{"compound": "C14H8CuF4O5", "space_group": "P-1", "method": "r2SCAN+rVV10", "mean Bader charge (Cu) [e]": 1.21, "mean Bader charge (H) [e]": 0.23, "mean Bader charge (C) [e]": 0.41, "mean Bader charge (O) [e]": -1.20, "mean Bader charge (F) [e]": -0.69}